Y3BiSe4F4 [P3m1]; rVV10; theoretical band gap 1.63 eV
Ba2SrZnS4 [No. 65]; DFT (r2SCAN); formation enthalpy -1.79 eV atom⁻¹
Ti4O [No. 221]; DFT (PBEsol); bulk modulus 163 GPa
rhombohedral alite (tricalcium silicate), under uniaxial strain of +1% in the [0001] direction; DFT (PBEsol); strain energy E_s 0.590 meV/atom; axial stress under uniaxial loading (tensile positive) 1.400 GPa
Pb6CdSTe6 [No. 160], biaxially strained by -1.5% in the (0001) plane; DFT (PBEsol); theoretical band gap 0.29 eV
LaSH [No. 187]; DFT (PBEsol); bulk modulus 87 GPa
Sc2Zn3Al [No. 8]; PET-OMAD-S (machine-learned potential); formation enthalpy -0.42 eV atom⁻¹
Cs2AcLaS3O [No. 6]; DFT (PBEsol); elastic-constant Debye temperature T_D 203.2 K
NaLuAs2O7 [C2]; DFT (r2SCAN); average electron effective mass 0.47 m_0
CdZn3Se3Te [Pmm2], -1.2% uniaxial strain along [010]; DFT (r2SCAN); lowest optical phonon frequency at Γ (imaginary shown as negative) 44.84 1/cm
Mg2HgZn2Se5 [No. 119]; PET-MAD-S 1.6+D3(BJ) (machine-learned potential); elastic constant C44 27.89 GPa; Poisson's ratio (Hill) 0.334; longitudinal wave velocity of the polycrystalline aggregate 3.976 km/s; transverse sound velocity v_t of the polycrystalline aggregate 1.985 km/s; elastic-constant Debye temperature T_D 226.7 K
BaLaZn2Si2 [P-3m1], +2% biaxial strain in the (0001) plane; DFT (PBEsol); average volume per atom 24.3 Å^3/atom
BiTeF [No. 166]; AM05 (remark: doubtful: it includes the strain energy of another functional's geometry); formation enthalpy -1.09 eV atom⁻¹
MgHgSn2As2P2 [No. 5]; hybrid DFT (HSE06); ΔH_mix relative to MgHgSn2As4 (I-4) and MgHgSn2P4 (I-4) 4.216 meV/atom
Pb6S5Se [No. 164]; DFT (LDA); bulk modulus 64 GPa
TaNb3AsBi3 [No. 25], under uniaxial strain of +1.2% in the [010] direction; MACE-MPA-0 (machine-learned potential); average volume per atom 21.7 Å^3/atom
dreyerite (bismuth vanadate), biaxially strained by +1.5% in the (001) plane; PET-OMAD-S (machine-learned potential); strain energy E_s 3.515 meV/atom; direction-averaged in-plane stress σ_ip (positive for tension) 2.528 GPa
KNa2Sc3Se6 [No. 8]; vdW-DF3-opt2 (remark: doubtful: it includes the strain energy of another functional's geometry); ΔH_mix relative to KScSe2 (R3m) and NaScSe2 (R3m) 10.70 meV/atom
In2Al3As3P2 [No. 160]; hybrid DFT (HSE06); theoretical band gap 2.14 eV
In3GaPSb3 [No. 6]; DFT (LDA); average volume per atom 29.9 Å^3/atom
HfZrTiS6 [No. 8], under uniaxial strain of -2.4% in the [010] direction; r2SCAN+D3(BJ); theoretical minimum vertical band gap 0.624 eV
BaScCuS3 [No. 63]; DFT (r2SCAN); lowest optical phonon frequency at Γ (imaginary shown as negative) 65.21 1/cm; κ_l,avg (300 K) 3.147 W/(m K); direction-averaged lattice contribution to the thermal conductivity at 300 K with every element isotopically pure 3.168 W/(m K)
AuHS [No. 39]; HSE06+D3(BJ); average volume per atom 17.4 Å^3/atom
NS2O [P-1]; r2SCAN+D3(BJ) (remark: without LO-TO splitting); highest Γ-point phonon frequency 1198 1/cm